Task: estimate the HSE06 result for Ca2N2Sn [C2/m].
Answer: θ_D^el 451.7 K

Q: What does PBEsol give for MgPb3Se4 [I4/mmm]?
A: The θ_D^el is 221.8 K.

Task: estimate the PBEsol result for NaO2Cl [C2/c].
Answer: θ_D^el 289.3 K

Q: What does r²SCAN give for AlAuLa [C2/m]?
A: The θ_D^el is 189.1 K.